First-principles data

DFT-r2SCAN run on Chevrel-phase SmMo₆S₈(011̄2) surface finished: work function φ = 5.13 eV
DFT-r2SCAN run on CaPtZn2 [Pnma], (011) surface (remark: on (011), C next to Ca, H to Ca and Pt) finished: DFT-r2SCAN reaction barrier for CH₄ dissociation from the adsorbed molecular precursor = 1.50 eV, DFT-r2SCAN reaction barrier for CH₄ dissociation starting from the free molecule and clean surface = 1.321 eV, r2SCAN transition-state energy for CH₄ dissociation = 1.32 eV